Computed values

Compound & System & Theory & Remark & Result \\
\hline
bilayer of GaSe-type GaInS2 (S-In-Ga-S from the bottom) on SnS2 with its upper layer shifted 1/6 of the cell's long diagonal from AbC CaaC stacking & sites lettered from the bottom, anions in capitals, strained to a common lattice, AbC AbbA is at 1/3 & r2SCAN+rVV10 & not checked against measurements & energy relative to AbC AbbA stacking 43.07 meV per unit cell; interlayer spacing between the facing atomic planes 3.466 Å; electrostatic potential step (vacuum above minus below) 420.6 mV \\
AbC–BccB-stacked parallel van der Waals heterobilayer of GaSe-type AlSe on HfSe2 & sites lettered from the bottom, anions in capitals, strained to a common lattice & r2SCAN+rVV10 & not checked against measurements & energy relative to AbC AbbA stacking 11.12 meV per unit cell; interlayer spacing between the facing atomic planes 3.318 Å; electrostatic potential step (vacuum above minus below) 30.5 mV; interlayer shear mode of rigid layers 11.6 cm-1; interlayer breathing mode of rigid layers 28.1 cm-1; electron transfer from the lower layer to the upper -0.74 ×10¹² cm⁻² \\
bilayer of GaSe-type Ga2SSe (S-Ga-Ga-Se from the bottom) on SnS2 with its upper layer shifted 1/6 of the cell's long diagonal from AbC CaaC stacking & sites lettered from the bottom, anions in capitals, strained to a common lattice, AbC AbbA is at 1/3 & r2SCAN+rVV10 & not checked against measurements & energy relative to AbC AbbA stacking 44.85 meV per unit cell; interlayer spacing between the facing atomic planes 3.511 Å; electrostatic potential step (vacuum above minus below) 235.5 mV \\
bilayer of GaSe-type Ga2SeTe (Se-Ga-Ga-Te from the bottom) on SnSe2 in AbC CaaC stacking & sites lettered from the bottom, anions in capitals, strained to a common lattice & rev-vdW-DF2 & not checked against measurements; rough, as the gap is nearly or fully closed; sensitive to the choice of valence shells & energy relative to AbC AbbA stacking 92.95 meV per unit cell; interlayer spacing between the facing atomic planes 3.825 Å \\